Within ωB97M-V//ωB97X-D3(BJ), gas-phase fragmentation of the MoCl$_4$⁻ anion to Cl⁻ and neutral MoCl$_3$ (remark: not checked against measurements) is found to have an energy of dissociation at 0 K of 2.64 eV. Within ωB97M-V//ωB97X-D3(BJ), the gas-phase dissociation SiOBr2⁻ → SiOBr + Br⁻ (remark: not checked against measurements) is found to have an energy of dissociation at 0 K of 2.20 eV.